At the N12 level, Rb4RhO5 (I4) shows a largest atomic spin magnetic moment of 1.251 μB.

At the DFT (r2SCAN) level, a free-standing 2D crystal of Sn₂MnO₂Cl₂ (C2/m, monoclinic) (1L) (remark: not the ground state) shows a largest atomic spin magnetic moment of 4.300 μB.

At the HSE12 level, a (100) slab of Eu₂CN₂Cl₂ (C2/m, monoclinic) (t_film = 14.2 Å) shows a largest atomic spin magnetic moment of 6.875 μB.

According to DFT (PBEsol), CoSbO4 (C2/c) has a largest atomic spin magnetic moment of 1.587 μB.

According to rVV10, a free-standing 2D crystal of Cr₂MnO₈ (P3̄, trigonal) (2-layer-thick film) has a largest atomic spin magnetic moment of 2.352 μB.

According to DFT (PBEsol), H₄MnO₂Br₂ (C2/m, monoclinic) (remark: not the ground state) has a largest atomic spin magnetic moment of 4.202 μB.

According to DFT (PBEsol), a (100) slab of VZn₂O₄ (C2/m, monoclinic) (t_film = 10.2 Å) has a largest atomic spin magnetic moment of 0.841 μB.

At the r2SCAN+D3(BJ) level, VB₂F₈ (C2/m, monoclinic) shows a largest atomic spin magnetic moment of 2.453 μB.